We ran transition-state theory on optB88-vdW//r2SCAN+rVV10 on tetrakis(dimethylamido)hafnium adsorbed on a full inhibitor layer of benzenethiol (bound by PhSH → C6H5S* + ½ H2; 1.9 per nm²) on clean (0001) facet of Ru (1.57 nm² cell) (remark: not checked against measurements; with estimated vibrations) and found that its Arrhenius activation energy for molecular desorption (250 °C) is 0.90 eV, its common logarithm of k_des in s⁻¹ for the molecularly adsorbed species leaving intact at 150 °C is 8.4, its common logarithm of k_des in s⁻¹ for the molecularly adsorbed species leaving intact at 250 °C is 10.4 and its common logarithm of k_des in s⁻¹ for the molecularly adsorbed species leaving intact at 350 °C is 11.8.

We ran transition-state theory on r2SCAN+rVV10 on RuO4 adsorbed on a full inhibitor layer of thiophene (bound by thiophene → C4H3S* + ½ H2; 4.7 per nm²) on clean (111) facet of Cu (1.48 nm² cell) (remark: not checked against measurements; it binds more strongly between the inhibitors; the adsorbed precursor is ionized, so this holds only at about one per cell; with estimated vibrations) and found that its Arrhenius activation energy for molecular desorption (250 °C) is 0.90 eV, its log10 A (s⁻¹), molecular desorption, 250 °C is 15.4, its common logarithm of k_des in s⁻¹ for the molecularly adsorbed species leaving intact at 150 °C is 4.7, its common logarithm of k_des in s⁻¹ for the molecularly adsorbed species leaving intact at 250 °C is 6.7 and its common logarithm of k_des in s⁻¹ for the molecularly adsorbed species leaving intact at 350 °C is 8.1.

When tetrakis(dimethylamido)hafnium adsorbed on a full inhibitor layer of (dimethylamino)dimethyl(3,3,3-trifluoropropyl)silane (bound by SiMe2(C2H4CF3)(NMe2) → SiC6H13NF3* + CH3*; 1.3 per nm²) on clean (110) facet of W (1.48 nm² cell) is calculated with transition-state theory on r2SCAN+rVV10 (remark: not checked against measurements; the inhibitors move aside, over an unknown barrier; with estimated vibrations), the Arrhenius activation energy for molecular desorption (250 °C) is 1.01 eV, the log10 A (s⁻¹), molecular desorption, 250 °C is 19.1, the common logarithm of k_des in s⁻¹ for the molecularly adsorbed species leaving intact at 150 °C is 7.0, the common logarithm of k_des in s⁻¹ for the molecularly adsorbed species leaving intact at 250 °C is 9.3 and the common logarithm of k_des in s⁻¹ for the molecularly adsorbed species leaving intact at 350 °C is 10.9.

When H2 adsorbed on TiN(111) with the next layer's N sites all occupied by O, H on one in three O, and the product of MoOF4 reacting at O-H* to give O-MoOF3* and HF (0.93 nm² cell) is calculated with transition-state theory on rev-vdW-DF2//r2SCAN+rVV10 (remark: not checked against measurements), the Arrhenius activation energy for molecular desorption (250 °C) is 0.01 eV, the common logarithm of k_des in s⁻¹ for the molecularly adsorbed species leaving intact at 150 °C is 11.9, the common logarithm of k_des in s⁻¹ for the molecularly adsorbed species leaving intact at 250 °C is 11.9, the common logarithm of k_des in s⁻¹ for the molecularly adsorbed species leaving intact at 350 °C is 11.9 and the common logarithm of k_des in s⁻¹ for the molecularly adsorbed species leaving intact at 450 °C is 11.9.

We ran transition-state theory on ωB97M-V//r2SCAN+rVV10 on H2O adsorbed on a full inhibitor layer of ethanol (bound by EtOH + OH* → C2H5O* + H2O; 4.5 per nm²) on hydroxylated m-ZrO2(-111) slab carrying 4.5 bridging OH per nm² (1.33 nm² cell) (remark: r2SCAN+rVV10 missed its lab check on layers' densities and losses) and found that its Arrhenius activation energy for molecular desorption (250 °C) is 1.15 eV, its common logarithm of k_des in s⁻¹ for the molecularly adsorbed species leaving intact at 150 °C is 3.2, its common logarithm of k_des in s⁻¹ for the molecularly adsorbed species leaving intact at 250 °C is 5.8, its common logarithm of k_des in s⁻¹ for the molecularly adsorbed species leaving intact at 350 °C is 7.6 and its common logarithm of k_des in s⁻¹ for the molecularly adsorbed species leaving intact at 450 °C is 8.9.

When tetrakis(dimethylamido)hafnium adsorbed on a full inhibitor layer of butylphosphonic acid (bound by BuPO3H2 → PC4H10O3* + H*; 2.8 per nm²) on native cobalt oxide, modelled as wurtzite CoO(0001) with 5.7 bridging OH/nm² (1.40 nm² cell) is calculated with transition-state theory on HSE06-D3(BJ)//r2SCAN+rVV10 (remark: not checked against measurements; with estimated vibrations), the Arrhenius activation energy for molecular desorption (250 °C) is 0.90 eV, the common logarithm of k_des in s⁻¹ for the molecularly adsorbed species leaving intact at 150 °C is 8.4, the common logarithm of k_des in s⁻¹ for the molecularly adsorbed species leaving intact at 250 °C is 10.4 and the common logarithm of k_des in s⁻¹ for the molecularly adsorbed species leaving intact at 350 °C is 11.8.

We ran transition-state theory on rev-vdW-DF2//r2SCAN+rVV10 on (cyclopentadienyl)tris(dimethylamido)hafnium adsorbed on a full inhibitor layer of 1-hexyne (bound by BuCCH + OH* → C6H9* + H2O; 5.0 per nm²) on OH-terminated amorphous HfO2 (6.7 OH nm⁻²) (1.19 nm² cell) (remark: not checked against measurements; one patch of a glass that a learned potential made; with estimated vibrations) and found that its Arrhenius activation energy for molecular desorption (250 °C) is 0.64 eV, its common logarithm of k_des in s⁻¹ for the molecularly adsorbed species leaving intact at 150 °C is 11.5 and its common logarithm of k_des in s⁻¹ for the molecularly adsorbed species leaving intact at 250 °C is 13.0.

When bis(ethylcyclopentadienyl)ruthenium adsorbed on Ge(100)-2×1:H, with a single H on every dimer atom (1.28 nm² cell) is calculated with transition-state theory on rev-vdW-DF2//r2SCAN+rVV10 (remark: not checked against measurements), the Arrhenius activation energy for molecular desorption (250 °C) is 0.51 eV, the common logarithm of k_des in s⁻¹ for the molecularly adsorbed species leaving intact at 150 °C is 11.2 and the common logarithm of k_des in s⁻¹ for the molecularly adsorbed species leaving intact at 250 °C is 12.4.

When H2 adsorbed on amorphous Ta2O5 with adsorbed O-MoO2(acac)* (OH density 4.7 per nm²) from the reaction of MoO2(acac)2 with O-H* that releases acetylacetone (1.27 nm² cell) is calculated with transition-state theory on HSE06-D3(BJ)//r2SCAN+rVV10 (remark: not checked against measurements; one patch of a glass that a learned potential made; the precursor's own reaction is doubtful; the reference surface relaxed to a lower form; the slab has a lower form), the Arrhenius activation energy for molecular desorption (250 °C) is 0.05 eV, the common logarithm of k_des in s⁻¹ for the molecularly adsorbed species leaving intact at 150 °C is 12.7, the common logarithm of k_des in s⁻¹ for the molecularly adsorbed species leaving intact at 250 °C is 12.8, the common logarithm of k_des in s⁻¹ for the molecularly adsorbed species leaving intact at 350 °C is 12.9 and the common logarithm of k_des in s⁻¹ for the molecularly adsorbed species leaving intact at 450 °C is 12.9.

When Si(NCO)4 adsorbed on amorphous SiO2 with a methylated surface, used as a model of SiOCH, having 2.8 Si-CH3 and 1.4 OH per square nanometer (1.45 nm² cell) is calculated with transition-state theory on optB88-vdW//r2SCAN+rVV10 (remark: not checked against measurements; one patch of a glass that a learned potential made; the slab may have a lower form), the Arrhenius activation energy for molecular desorption (250 °C) is 0.95 eV, the common logarithm of k_des in s⁻¹ for the molecularly adsorbed species leaving intact at 150 °C is 8.2, the common logarithm of k_des in s⁻¹ for the molecularly adsorbed species leaving intact at 250 °C is 10.3, the common logarithm of k_des in s⁻¹ for the molecularly adsorbed species leaving intact at 350 °C is 11.8 and the common logarithm of k_des in s⁻¹ for the molecularly adsorbed species leaving intact at 450 °C is 12.8.

When HfCl4 adsorbed on a full inhibitor layer of aniline (bound by aniline → C6H6N* + H*; 2.7 per nm²) on unpassivated a-Al2O3 slab without adsorbates (1.11 nm² cell) is calculated with transition-state theory on ωB97M-V//r2SCAN+rVV10 (remark: not checked against measurements; one patch of a glass that a learned potential made; with estimated vibrations), the Arrhenius activation energy for molecular desorption (250 °C) is 1.44 eV, the common logarithm of k_des in s⁻¹ for the molecularly adsorbed species leaving intact at 150 °C is 1.5, the common logarithm of k_des in s⁻¹ for the molecularly adsorbed species leaving intact at 250 °C is 4.8 and the common logarithm of k_des in s⁻¹ for the molecularly adsorbed species leaving intact at 350 °C is 7.0.

We ran transition-state theory on ωB97M-V//r2SCAN+rVV10 on H2 adsorbed on amorphous Si3N4 with 4.3 NH2 and 4.3 NH per nm², carrying the product of N-H* + Ru(acac)2(CO)2 → N-Ru(acac)(CO)2* + Hacac (2.33 nm² cell) (remark: not checked against measurements; one patch of a glass that a learned potential made; the precursor's own reaction is doubtful; the slab has a lower form) and found that its Arrhenius activation energy for molecular desorption (250 °C) is 0.52 eV, its common logarithm of k_des in s⁻¹ for the molecularly adsorbed species leaving intact at 150 °C is 9.2, its common logarithm of k_des in s⁻¹ for the molecularly adsorbed species leaving intact at 250 °C is 10.4, its common logarithm of k_des in s⁻¹ for the molecularly adsorbed species leaving intact at 350 °C is 11.2 and its common logarithm of k_des in s⁻¹ for the molecularly adsorbed species leaving intact at 450 °C is 11.7.

We ran transition-state theory on HSE06-D3(BJ)//r2SCAN+rVV10 on MoO2Cl2 adsorbed on a full inhibitor layer of ethanol (bound by EtOH + OH* → C2H5O* + H2O; 3.4 per nm²), less one molecule per cell, on amorphous MoO3 with 4.1 OH per nm² (a model of molybdenum's native oxide) (1.46 nm² cell) (remark: not checked against measurements; one patch of a glass that a learned potential made; with estimated vibrations) and found that its Arrhenius activation energy for molecular desorption (400 °C) is 0.69 eV, its common logarithm of k_des in s⁻¹ for the molecularly adsorbed species leaving intact at 250 °C is 11.5 and its common logarithm of k_des in s⁻¹ for the molecularly adsorbed species leaving intact at 400 °C is 13.0.

We ran transition-state theory on rev-vdW-DF2//r2SCAN+rVV10 on bis(cyclopentadienyl)ruthenium adsorbed on clean (010) surface of orthorhombic NiSi (Pnma, b < a and b < c) (1.13 nm² cell) (remark: not checked against measurements; the adsorbed molecule has a nearly broken bond; the slab has a lower form) and found that its Arrhenius activation energy for molecular desorption (250 °C) is 1.93 eV, its common logarithm of k_des in s⁻¹ for the molecularly adsorbed species leaving intact at 150 °C is -5.7, its common logarithm of k_des in s⁻¹ for the molecularly adsorbed species leaving intact at 250 °C is -1.3, its common logarithm of k_des in s⁻¹ for the molecularly adsorbed species leaving intact at 350 °C is 1.7 and its common logarithm of k_des in s⁻¹ for the molecularly adsorbed species leaving intact at 450 °C is 3.8.

We ran transition-state theory on optB88-vdW//r2SCAN+rVV10 on MoO2Cl2 adsorbed on a full inhibitor layer of iodoethane (bound by EtI → C2H5* + I*; 2.6 per nm²), less one molecule per cell, on clean (110) facet of Mo (1.54 nm² cell) (remark: not checked against measurements; its electronic state is in doubt; with estimated vibrations) and found that its Arrhenius activation energy for molecular desorption (400 °C) is 3.22 eV, its common logarithm of k_des in s⁻¹ for the molecularly adsorbed species leaving intact at 250 °C is -12.9, its common logarithm of k_des in s⁻¹ for the molecularly adsorbed species leaving intact at 400 °C is -5.9 and its common logarithm of k_des in s⁻¹ for the molecularly adsorbed species leaving intact at 550 °C is -1.6.